Simulation summary

| Crystal | Case | Theory | Remark | Result |
|---|---|---|---|---|
| clean anatase TiO<sub>2</sub>(101) | F atom (bonded to 2 Ti of the surface) of reacted NF3 (split into NO (with O from the slab, with no bond to the surface) and 3 × F (on Ti)), coverage = 0.86/nm2 | r²SCAN ΔSCF on r²SCAN+rVV10 geometries | not checked against measurements; other products may be lower | core-level F 1s binding-energy shift (relative to F bonded to N in gaseous NF3) -4.27 eV; initial-state part of the F 1s shift (relative to F bonded to N in gaseous NF3) -1.80 eV; final-state (screening) part of the F 1s shift (relative to F bonded to N in gaseous NF3) -2.47 eV |
| aminated m-HfO<sub>2</sub>(001) (3.8 μ-NH<sub>2</sub> nm⁻², 3.8 μ-OH nm⁻²) | F atom (bonded to 2 Hf of the surface) of reacted F2 (split into F (on N) and F (on Hf)), coverage = 0.95/nm2 | HSE06 ΔSCF on r²SCAN+rVV10 geometries | not checked against measurements; the surface is metastable, as it has a lower form; other products may be lower | core-level F 1s binding-energy shift (relative to F bonded to F in gaseous F2) -7.45 eV |